Simulation summary

Crystal & Symmetry & System & experimental value & Theory & Remark & Result \\
\hline
ThSeS & F-43m, No. 216 & - & - & HSE06+D3 & - & theoretical least direct gap 2.98 eV; density 7.48 g/cm³; energy above competing phases 161 meV/atom \\
VLiK2O4 & P2_1, No. 4 & - & - & DFT-HSE06 & - & theoretical least direct gap 5.70 eV \\
Pb3BiAuS5 & R3m & - & - & DFT-HSE06 & - & theoretical least direct gap 1.14 eV \\
NO3CBF4 & P2_1/m, No. 11 & - & - & DFT-HSE06 & - & theoretical least direct gap 3.93 eV \\
Al9Bi2Sb9 & R3m & - & - & DFT-HSE06 & - & theoretical least direct gap 1.26 eV \\
Mg5LaSb9Se9S11 & Cm, No. 8 & - & - & DFT-HSE06 & - & theoretical least direct gap 2.16 eV; theoretical band gap with spin-orbit coupling 1.89 eV \\
In2Ga3O6N & Imm2 & - & - & DFT-HSE06 & - & theoretical least direct gap 2.59 eV; theoretical band gap with spin-orbit coupling 2.50 eV \\
Sc3Au3Sb4 & I-43d & - & - & DFT-HSE06 & - & theoretical least direct gap 1.07 eV \\
NaCaTmS3 & C2/m & - & - & DFT-HSE06 & 4f levels left out & theoretical least direct gap 3.82 eV; theoretical band gap with spin-orbit coupling 3.23 eV \\
Nb2Ti3Cu2O12 & P-1, No. 2 & - & - & DFT-HSE06 & - & theoretical least direct gap 1.79 eV; density 4.62 g/cm³; energy above competing phases 45 meV/atom \\
Mn2BPN4 & I-4, No. 82 & - & - & DFT-HSE06 & - & theoretical least direct gap 3.52 eV \\
Rh3LaTe6 & Cmc2_1, No. 36 & no spin & - & DFT-HSE06 & - & theoretical least direct gap 0.91 eV; density 7.10 g/cm³ \\
ScAl2V8(BO3)11 & R32 & - & - & DFT-HSE06 & - & theoretical least direct gap 3.04 eV \\
HgBr2 & Fd-3m, No. 227 & - & HgBr2 (Cmc21): band gap 3.6 eV & DFT-HSE06 & - & theoretical least direct gap 2.81 eV \\
Nb2NaKSe4 & P-3m1, No. 164 & - & - & DFT-HSE06 & - & theoretical least direct gap 1.42 eV \\
Cr2O3F & Pmn2_1, No. 31 & - & - & DFT-HSE06 & - & theoretical least direct gap 0.81 eV \\
Cd3Hg3TlGeAs3S12 & R3, No. 146 & - & - & DFT-HSE06 & - & theoretical least direct gap 2.87 eV \\
SiSeS & Pna2_1, No. 33 & - & - & DFT-HSE06 & - & theoretical least direct gap 3.62 eV \\
W2BaLi2O8 & C2/c, No. 15 & - & - & DFT-HSE06 & - & theoretical least direct gap 6.64 eV; theoretical band gap with spin-orbit coupling 6.57 eV \\
Mg2Si5O12 & P2/c, No. 13 & - & - & DFT-HSE06 & - & theoretical least direct gap 6.87 eV \\
MoGaInO6 & P321, No. 150 & - & - & DFT-HSE06 & - & theoretical least direct gap 3.39 eV \\
PtRb6Ge2O2S6 & P-1, No. 2 & - & - & DFT-HSE06 & - & theoretical least direct gap 3.42 eV; theoretical band gap with spin-orbit coupling 3.35 eV \\
Sn2Ga3Lu4CsO15 & P3, No. 143 & - & - & r²SCANh & - & theoretical least direct gap 4.27 eV; density 6.67 g/cm³; energy above competing phases 85 meV/atom \\
Cs4Te3O9 & C2 & - & - & DFT-HSE06 & - & theoretical least direct gap 3.65 eV; theoretical band gap with spin-orbit coupling 3.64 eV; density 3.91 g/cm³; energy above competing phases 42 meV/atom \\